Simulation summary

Q: What does r2SCAN meta-GGA give for monoclinic Pd₄Cu₂B [C2/m]?
A: The electrons per atom (filled shells, Pd 4d) is 9.3, the band centre from the Fermi level (filled shells, Pd 4d) is -3.22 eV, the electrons per atom (filled shells, Cu 3d) is 9.8, the band centre from the Fermi level (filled shells, Cu 3d) is -2.26 eV, the electrons per atom (filled shells, B 2p) is 2.2 and the band centre from the Fermi level (filled shells, B 2p) is -5.28 eV.

Q: What does r2SCAN meta-GGA give for rhombohedral K₂SnSi₃O₉ [R3]?
A: The nearest neighbours (Si–O) is 1.61 Å, the nearest neighbours (Sn–O) is 2.05 Å and the nearest neighbours (K–O) is 2.71 Å.